Computed values

PET-OMat-S (machine-learned potential) run on Pt₂Co₃Al (P2/m) finished: atomic volume = 13.0 Å^3/atom
HSE run on ordered Sn₀.₂₅Ge₀.₇₅O₂ (Immm) finished: atomic volume = 10.0 Å^3/atom
MACE-MPA-0 (machine-learned potential) run on Al₄GeO₈ (C2/m), uniaxial strain ε = +1% along [100] finished: atomic volume = 10.3 Å^3/atom
vdW-DF3-opt2 run on AgRbCs₂F₄ (Immm) finished: atomic volume = 22.5 Å^3/atom
r²SCAN run on Ag₆TeSe₆ (R3̄m) finished: atomic volume = 24.0 Å^3/atom
r²SCAN run on ordered Ta₁.₅Nb₀.₅VN₃ (P6̄) finished: atomic volume = 10.7 Å^3/atom
GAM run on ordered PbS₀.₂Se₀.₈ (C2/m) finished: atomic volume = 31.7 Å^3/atom
B1WC run on ZnBa₂SeO₆ (Fm3̄m), (001) plane strained biaxially by +1.2% finished: atomic volume = 12.4 Å^3/atom
MACE-MPA-0 (machine-learned potential) run on Ni₂PdRhGe₂ (P4mm) finished: atomic volume = 13.6 Å^3/atom
optB88-vdW run on InGa3P2As2 (P3m1), at 2 GPa finished: atomic volume = 23.3 Å^3/atom
GGA-PBEsol run on PdMg₂ (I4/mcm) finished: atomic volume = 18.7 Å^3/atom
PET-OMat-S (machine-learned potential) run on Ag₃Cs₃Sb₂ (R3̄m) finished: atomic volume = 39.4 Å^3/atom
EAM (force field) run on PtCu₂Ni (P4/mmm) finished: atomic volume = 11.7 Å^3/atom
BEEF-vdW run on ordered V₂In₀.₅Ga₀.₅C (P6̄m2) finished: atomic volume = 12.8 Å^3/atom
PET-OMAD-S+D3(BJ) (machine-learned potential) run on YHSe₂ (P2₁/m) finished: atomic volume = 21.8 Å^3/atom
DFT-LDA run on Ag₂RhTi (I4/mmm) finished: atomic volume = 14.9 Å^3/atom
HSE run on SrZrF6 (Fm-3m) finished: atomic volume = 21.8 Å^3/atom
DFT-LDA run on ZnLi3 (I4/mmm) finished: atomic volume = 15.1 Å^3/atom
GGA-PBEsol run on Cd3ZnSe4 (P-43m), at 10 GPa finished: atomic volume = 23.3 Å^3/atom
GGA-PBEsol run on Zr₂HfGeO₈ (Cmm2) finished: atomic volume = 11.8 Å^3/atom
r²SCAN run on HfZnCu₂S₄ (I4̄2m) finished: atomic volume = 19.7 Å^3/atom
r²SCAN run on Zn₂SnSiBiAs₃ (P1) finished: atomic volume = 25.4 Å^3/atom
PBEsol+D3 run on AgNaC₂ (P4/mmm) finished: atomic volume = 17.7 Å^3/atom
HSE run on Pb₃Mg₂ (R3̄m) finished: atomic volume = 27.5 Å^3/atom